HgNa₃F₆ (No. 146) (external pressure of 8 GPa) was studied in PBEsol, where its lowest zone-centre optic mode frequency (negative when imaginary) equals 76.00 cm^-1.